DFT results

1. Ba6STeSe4 (space group C2/m): DFT (PBEsol) volume per atom 35.6 A^3/atom
2. Mg2ZnCd2O5 (space group Imm2): r2SCAN meta-GGA volume per atom 13.4 A^3/atom
3. orthorhombic Bi2SiO5 (space group Cmc21): DFT (PBEsol) volume per atom 13.8 A^3/atom
4. In2GaP2Sb (space group Cm): PET-OMat-S (machine-learned potential) lowest zone-center optical phonon frequency (negative if imaginary) 50.14 cm^-1, mean phonon thermal conductivity κph at a temperature of 300 K 11.89 W/(m K), κl,avg (300 K, no isotope scattering) 12.01 W/(m K)
5. ordered Mg0.5Zn0.5Te (space group Pmn21): r2SCAN meta-GGA volume per atom 31.1 A^3/atom
6. Li2AgInCl6 (space group R3): DFT (PBEsol) Debye characteristic temperature from elastic data 206.5 K
7. CaBiO3 (space group R3), under 15 GPa: DFT (PBEsol) volume per atom 12.9 A^3/atom
8. Na2AgAuF8 (space group Fmmm): MS0 ΔHf -1.76 eV/atom
9. LuWN3 (space group Pm): PET-MAD-S 1.6 (machine-learned potential) compression modulus 125 GPa
10. AuPbAs (space group P3m1): DFT (PBEsol) c33 70.82 GPa, c44 20.69 GPa, polycrystalline Poisson's ratio ν (Hill average) 0.370, isotropic aggregate VP 2.906 km/s, transverse sound velocity vt of the polycrystalline aggregate 1.320 km/s, Debye characteristic temperature from elastic data 154.5 K
11. CuGa3P2Te2 (space group P-4m2): DFT (PBEsol) ΔHf -0.28 eV/atom
12. InZn (space group I41/amd), in the unit cell of InSn: HSEsol DOS within ~0.2 eV of EF 0.450 states/eV per atom, Fermi velocity averaged over the Fermi surface 13.44 10⁵ m/s